Calculated properties

Calculations on a surface Ru atom (bonded to 2 H and 9 Ru, and to O of the adsorbate; level with the adsorbate-free surface's top heavy atom; one of 2 alike) beside reacted Co(CO)3(NO) (turned into C3HCoNO4 (with H from the slab, on H and Ru)) on (0001) surface of ruthenium with every fcc hollow occupied by one hydrogen atom (coverage 0.99 × 10¹⁴ cm⁻²) with r2SCAN on r2SCAN+rVV10 geometries (remark: other products may be lower) yield a Q_Bader of Ru (ground state) of 0.28 e and a Bader charge on Ru in the core-hole state, including the charge of the hole of -0.04 e.

With r2SCAN on r2SCAN+rVV10 geometries, we obtain for a surface Ru atom (bonded to 6 Al and 4 Ru, and to N of the adsorbate; 0.2 Å above the adsorbate-free surface's top heavy atom; one of 2 alike) beside intact adsorbed SiMe2(NMe2)2 on clean RuAl(110) slab (coverage 1.00 × 10¹⁴ cm⁻²) a Q_Bader of Ru (ground state) of -1.51 e and a Bader charge on Ru in the core-hole state, including the charge of the hole of -1.36 e.